Calculated properties

normal Si–N bond at the polar-face nitrided SiO2/4H-SiC interfaces, 0.3 Å into the amorphous SiO2 from interface 1, the Si face, (0001), of 4H-SiC against nitrided SiO2, total charge 0, reaction: among the atoms of Si-N + HCl, a step that breaks Si-C and Cl-H and forms Si-Cl, Si-C and N-H
functional: r²SCAN + harmonic transition-state theory
remark: one path at one site in one model; a more direct path may be much lower; more than one step, with one saddle converged; only H's modes are counted; no tunnelling; not checked against measurements
kinetic isotope effect on the reverse rate, hydrogen over deuterium (at 125 °C): 3.5
kinetic isotope effect on the reverse rate, hydrogen over deuterium (at 400 °C): 2.2

nitrogen vacancy near the Al2O3/GaN(0001) interface, 6.1 Å into the GaN from interface 2, the N face, (000-1), of GaN against Al2O3, total charge +2, reaction: H in the N vacancy → the vacancy + H on a nearby anion
functional: r²SCAN + harmonic transition-state theory
remark: one path at one site in one model; the products have a lower arrangement; only H's modes are counted; no tunnelling; not checked against measurements
kinetic isotope effect on the reverse rate, hydrogen over deuterium (at 125 °C): 4.0
kinetic isotope effect on the reverse rate, hydrogen over deuterium (at 400 °C): 2.4